DFT results

Crystal & Space group & System & Theory & Theoretical electronic band gap [eV] \\
\hline
RaTe & - & (110)-cut slab, about 13 Å thick & HSE03 & 1.8 \\
HfZrSe$_2$Te$_2$ & Pm & atomically thin sheet, 4 layers & rVV10 & 0.0 \\